First-principles data

dissociative electron attachment to gas-phase MnBr(CO)5 yielding Mn(CO)5⁻ + Br / r2SCAN-D4//ωB97X-D3(BJ) (remark: not checked against measurements; the double hybrid and the other functionals disagree) / thermochemical onset at 0 K: -0.10 eV
electron-impact dissociative attachment of RhH(CO)2 gas forming Rh(CO)2 and H⁻ / r2SCAN-D4//ωB97X-D3(BJ) (remark: not checked against measurements) / thermochemical onset at 0 K: 2.19 eV
gas-phase dissociative ionization e⁻ + Co(CO)(NO)(NCMe) → Co(NO)(NCMe) + CO⁺ + 2 e⁻, NCMe: acetonitrile / PBE0-D3(BJ)//ωB97X-D3(BJ) (remark: not checked against measurements) / thermochemical onset at 0 K: 15.19 eV
gas-phase dissociative ionization e⁻ + InMe2Ph → InMePh⁺ + CH3 + 2 e⁻ / ωB97M-V//ωB97X-D3(BJ) (remark: not checked against measurements) / thermochemical onset at 0 K: 8.56 eV
appearance of Cl⁺ from gaseous MoO2Cl2 under electron impact (co-products: MoO2Cl + 2 e⁻) / PBE0-D3(BJ)//ωB97X-D3(BJ) (remark: not checked against measurements) / thermochemical onset at 0 K: 17.18 eV
the gas-phase dissociative electron attachment e⁻ + ZnMe(SMe) → Zn(SMe) + CH3⁻ / B2GP-PLYP-D3(BJ)//ωB97X-D3(BJ) (remark: not checked against measurements) / thermochemical onset at 0 K: 3.07 eV
gas-phase dissociative ionization e⁻ + Ni(MeCp)2 → Ni(MeCp) + MeCp⁺ + 2 e⁻ / ωB97M-V//ωB97X-D3(BJ) (remark: not checked against measurements; a ground state's spin is unsure) / thermochemical onset at 0 K: 11.42 eV
the gas-phase ion-pair formation e⁻ + SiHFBrI → SiFBrI⁺ + H⁻ + e⁻ / CCSD(T)//ωB97X-D3(BJ) (remark: not checked against measurements) / thermochemical onset at 0 K: 10.80 eV
gas-phase ion-pair formation e⁻ + TiCl2(NMe2)2 → TiCl2(NMe2)⁺ + NMe2⁻ + e⁻ / ωB97M-V//ωB97X-D3(BJ) (remark: not checked against measurements) / thermochemical onset at 0 K: 10.28 eV
gas-phase ion-pair formation e⁻ + C5F12 → n-C4F9⁻ + CF3⁺ + e⁻, parent molecule: perfluoropentane / PBE0-D3(BJ)//ωB97X-D3(BJ) (remark: not checked against measurements) / thermochemical onset at 0 K: 10.83 eV
gas-phase ion-pair formation e⁻ + AcOEt → CH3C(O)OCH2⁺ + CH3⁻ + e⁻, parent molecule: ethyl acetate / r2SCAN-D4//ωB97X-D3(BJ) (remark: not checked against measurements) / thermochemical onset at 0 K: 10.90 eV
neutral loss of CO on electron ionization of gaseous Ru(CO)2(PH3) (products: Ru(CO)(PH3)⁺ + CO + 2 e⁻) / PBE0-D3(BJ)//ωB97X-D3(BJ) (remark: not checked against measurements) / thermochemical onset at 0 K: 8.55 eV
gas-phase dissociative electron attachment e⁻ + In(iPr)2 → In(iPr) + iPr⁻ / B2GP-PLYP-D3(BJ)//ωB97X-D3(BJ) (remark: not checked against measurements) / thermochemical onset at 0 K: 1.06 eV
the gas-phase ion-pair formation e⁻ + Ru(acac)(CO) → Ru(CO)⁺ + acac⁻ + e⁻, acac: acetylacetonato / ωB97M-V//ωB97X-D3(BJ) (remark: not checked against measurements) / thermochemical onset at 0 K: 8.50 eV
dissociative electron capture by gaseous FeH2(CO)2 to form the FeH2(CO)⁻ anion and neutral CO / PBE0-D3(BJ)//ωB97X-D3(BJ) (remark: not checked against measurements) / thermochemical onset at 0 K: -0.26 eV
neutral loss of NH3 on electron ionization of gaseous Pt(CO)3(NH3) (products: Pt(CO)3⁺ + NH3 + 2 e⁻) / B2GP-PLYP-D3(BJ)//ωB97X-D3(BJ) (remark: not checked against measurements) / thermochemical onset at 0 K: 8.94 eV
gas-phase dissociative ionization e⁻ + ZrCpF → ZrCp⁺ + F + 2 e⁻ / CCSD(T)//ωB97X-D3(BJ) (remark: not checked against measurements) / thermochemical onset at 0 K: 12.44 eV
gas-phase dissociative electron attachment e⁻ + HCOOMe → CH2OCHO + H⁻, parent molecule: methyl formate / B2GP-PLYP-D3(BJ)//ωB97X-D3(BJ) (remark: not checked against measurements) / thermochemical onset at 0 K: 3.63 eV
gas-phase dissociative ionization e⁻ + HfCl(NMe2)3 → HfCl(NMe2)2⁺ + NMe2 + 2 e⁻ / PBE0-D3(BJ)//ωB97X-D3(BJ) (remark: not checked against measurements) / thermochemical onset at 0 K: 10.01 eV
gas-phase ion-pair formation e⁻ + Ru(CO)(CNMe) → Ru(CO)⁺ + CNMe⁻ (as loosely held pieces) + e⁻, CNMe: methyl isocyanide / B2GP-PLYP-D3(BJ)//ωB97X-D3(BJ) (remark: not checked against measurements; a ground state's spin is unsure) / thermochemical onset at 0 K: 10.02 eV
the gas-phase ion-pair formation e⁻ + SiCl2(OH2) → SiCl(OH2)⁺ + Cl⁻ + e⁻ / PBE0-D3(BJ)//ωB97X-D3(BJ) (remark: not checked against measurements) / thermochemical onset at 0 K: 7.24 eV
the gas-phase ion-pair formation e⁻ + InMe(AsH3) → In(AsH3)⁺ + CH3⁻ + e⁻ / CCSD(T)//ωB97X-D3(BJ) (remark: not checked against measurements) / thermochemical onset at 0 K: 7.47 eV
gas-phase ion-pair formation e⁻ + AlH3(thf) → AlH3⁻ + THF⁺ + e⁻, thf: tetrahydrofuran / B2GP-PLYP-D3(BJ)//ωB97X-D3(BJ) (remark: not checked against measurements) / thermochemical onset at 0 K: 10.12 eV
the gas-phase dissociative ionization e⁻ + Ga(NEt2)3 → Ga(NEt2)2⁺ + NEt2 + 2 e⁻ / PBE0-D3(BJ)//ωB97X-D3(BJ) (remark: not checked against measurements) / thermochemical onset at 0 K: 8.57 eV
the gas-phase dissociative ionization e⁻ + SrS → Sr + S⁺ + 2 e⁻ / r2SCAN-D4//ωB97X-D3(BJ) (remark: not checked against measurements) / thermochemical onset at 0 K: 14.38 eV
the gas-phase dissociative ionization e⁻ + tBu-dad → (CH3)3CNCHCHNC(CH2)(CH3)2 + H⁺ + 2 e⁻, parent molecule: 1,4-di-tert-butyl-1,4-diazabutadiene / ωB97M-V//ωB97X-D3(BJ) / thermochemical onset at 0 K: 17.79 eV
electron-impact cracking of HfCl2Br2 gas to HfClBr2⁺ + Cl + 2e⁻ / r2SCAN-D4//ωB97X-D3(BJ) (remark: not checked against measurements) / thermochemical onset at 0 K: 12.88 eV
gas-phase dissociative ionization e⁻ + GeMeBr2 → GeMeBr⁺ + Br + 2 e⁻ / PBE0-D3(BJ)//ωB97X-D3(BJ) (remark: not checked against measurements) / thermochemical onset at 0 K: 10.74 eV
gas-phase dissociative ionization e⁻ + guan → CH3CHNC(N(CH3)2)NCH(CH3)2 + CH3⁺ + 2 e⁻, parent molecule: the neutral radical of the N,N'-diisopropyl-2-dimethylamidoguanidinato ligand / r2SCAN-D4//ωB97X-D3(BJ) (remark: not checked against measurements) / thermochemical onset at 0 K: 11.04 eV
gas-phase dissociative electron attachment e⁻ + Ga(NMe2) → Ga + NMe2⁻ / ωB97M-V//ωB97X-D3(BJ) (remark: not checked against measurements) / thermochemical onset at 0 K: 2.60 eV
neutral loss of NH2 on electron ionization of gaseous GeCl3(NH2) (products: GeCl3⁺ + NH2 + 2 e⁻) / ωB97M-V//ωB97X-D3(BJ) (remark: not checked against measurements) / thermochemical onset at 0 K: 12.02 eV
gas-phase dissociative ionization e⁻ + TiF4(NCMe) → TiF4 + MeCN⁺ + 2 e⁻, NCMe: acetonitrile / r2SCAN-D4//ωB97X-D3(BJ) (remark: not checked against measurements) / thermochemical onset at 0 K: 12.21 eV